{"compound": "Sn3Se2Te", "space_group": "P-3m1", "system": "ε_biax = +1.5% in the (0001) plane", "method": "DFT-PBEsol", "lattice constant a [Å]": 4.343, "lattice constant c [Å]": 10.29, "density [g/cm³]": 6.340, "mean distance to the nearest neighbour [Å]": 3.016, "shortest distance from Sn to its first shell of neighbours [Å]": 2.993, "longest distance from Sn to its first shell of neighbours [Å]": 3.129}
{"compound": "ZrAl", "space_group": "P4/mmm", "system": "uniaxial strain ∥ [001]: +1.6%", "method": "DFT (LDA)", "density of states within about 0.2 eV of the Fermi level [states/eV per atom]": 0.755, "mean Fermi velocity [10⁵ m/s]": 4.950, "energy relative to the unstrained cell [meV/atom]": 1.602, "uniaxial stress, positive in tension [GPa]": 1.653}